Simulation summary

formula & case & method & remark & result \\
\hline
amorphous SiO2 with 4.1 OH per nm² & cell's unreacted O-H bonds (2, held in place) around the step O-H* + (O)2HfCl2* → (O)3HfCl* + HCl (earlier: HfCl4 binds at O-H and loses Cl as HCl, then the grafted group loses Cl as HCl to another O-H), 1.5 nm² cell & PBEsol Born charges & not checked against measurements; one small patch, and a learned potential made the glass; rough, from few k-points & integrated molar absorption coefficient summed over their IR stretching bands (before the step, field normal to the surface) 14 km/mol \\
the gas-phase dissociative ionization e⁻ + Sb(NH2) → Sb + NH2⁺ + 2 e⁻ & - & B2GP-PLYP-D3(BJ)//ωB97X-D3(BJ) & not checked against measurements; a ground state's spin is unsure & thermochemical onset at 0 K 13.41 eV \\